## VFe2Pt3, (110) film, about 8 Å thick ({110} on the underlying tetragonal axes), with Os for the outermost Fe
r2SCAN meta-GGA results
remark: doubtful
net magnetic moment μ: 0.94 μB per atom

## (110) FeRh₂In surface (space group Fm3̄m), 6.5-Å-thick slab
DFT (PBEsol) results
net magnetic moment μ: 1.07 μB per atom

## HMnCl₃ (space group P1̄), 2D form, 2-layer slab
HSE06 hybrid DFT results
remark: not the ground state
net magnetic moment μ: 1.00 μB per atom

## EuPd₃ (space group Pm3̄m)
DFT (PBEsol) results
net magnetic moment μ: 1.59 μB per atom

## (110) TiMnFeAl surface (space group F4̄3m), 8.2-Å-thick slab
GAM results
remark: doubtful
net magnetic moment μ: 0.86 μB per atom

## KNaSmTaO5 (space group P4/nmm)
HSE12 results
net magnetic moment μ: 0.56 μB per atom

## (112̄0) La₂FeSnO₆ surface (space group R3̄), 8.7-Å-thick slab
r2SCAN+rVV10 results
remark: not the ground state
net magnetic moment μ: 0.47 μB per atom

## Co₂NiAl (space group I4̄m2)
mBEEF results
net magnetic moment μ: 0.79 μB per atom

## AgNiO2 (space group C2/m), (100) surface, 5.2 Å film
DFT (PBEsol) results
net magnetic moment μ: 0.24 μB per atom

## Ni₅Ge, slab cut parallel to the (100) plane, approximately 11 Å thick, with Pt on the outermost Ni sites
DFT (PBEsol) results
net magnetic moment μ: 0.13 μB per atom

## CuB₂C₈N₈ (space group C2/m), 2D form, 1 monolayer
rVV10 results
net magnetic moment μ: 0.05 μB per atom

## MnS₂ (space group P6₃mc), 2D form, 1 monolayer
MS1 results
net magnetic moment μ: 1.00 μB per atom

## Co₅Ag₃ (space group Cmmm)
DFT-LDA results
net magnetic moment μ: 1.02 μB per atom

## MnNiSTe (space group R3m)
DFT-LDA results
net magnetic moment μ: 0.85 μB per atom

## IrNi5 (space group C2/m), (110) surface, 12.8 Å film
r2SCAN meta-GGA results
net magnetic moment μ: 0.82 μB per atom

## LiFeHf₂O₆ (space group R3)
TASK results
net magnetic moment μ: 0.50 μB per atom

## FeCoPd₂Ni₅ (space group Cm)
r2SCAN meta-GGA results
net magnetic moment μ: 1.03 μB per atom

## Ba₂UMnS₆ (space group Fm3̄m)
r2SCAN meta-GGA results
net magnetic moment μ: 0.50 μB per atom

## (112̄0) CoAl surface (space group P3m1), 5.3-Å-thick slab
r2SCAN meta-GGA results
net magnetic moment μ: 0.83 μB per atom

## VMnS₄ (space group P1̄)
BEEF-vdW results
net magnetic moment μ: 0.66 μB per atom

## (110) Ru₂CoNi₂Al₅ surface (space group P4/mmm), 8.3-Å-thick slab
DFT (PBEsol) results
net magnetic moment μ: 0.00 μB per atom

## WRh2Co (space group Ama2)
DFT (PBEsol) results
net magnetic moment μ: 0.16 μB per atom

## Fe₅Co₆Al, slab cut parallel to the (001) plane, roughly 12 Å in thickness, a {110} face of the cubic parent, outermost cobalt substituted with copper
DFT (PBEsol) results
net magnetic moment μ: 1.61 μB per atom

## (112̄0) Co₂Cu₅ surface (space group R3̄m), 3.7-Å-thick slab
DFT-LDA results
net magnetic moment μ: 0.51 μB per atom

## (101) Co₃PdNi₂ surface (space group P4/mmm), 9.8-Å-thick slab
HSE06 hybrid DFT results
net magnetic moment μ: 1.33 μB per atom

## TaMn5Al4 (space group P4/mmm), (101) surface, 11.7 Å film
HSE06 hybrid DFT results
net magnetic moment μ: 1.59 μB per atom

## YIn₃Ir₄O₁₄ (space group R3̄m)
AM05 results
net magnetic moment μ: 0.00 μB per atom

## URh₂Ge₂ (space group P4/nmm)
PBEsol+SOC results
remark: not the ground state; doubtful
net magnetic moment μ: 0.25 μB per atom

## (001) ThCrS₃ surface (space group Pnma), 11.7-Å-thick slab
HSE06 hybrid DFT results
remark: not the ground state
net magnetic moment μ: 0.80 μB per atom

## Y₄Ni₂Si₃Ge (space group Cm)
HSE06 hybrid DFT results
net magnetic moment μ: 0.08 μB per atom

## Pr₂Fe₂O₃Se₂ (space group I4/mmm)
DFT (PBEsol) results
net magnetic moment μ: 1.19 μB per atom

## Ti₄SnTe₈ (space group F4̄3m)
HSEsol results
net magnetic moment μ: 0.16 μB per atom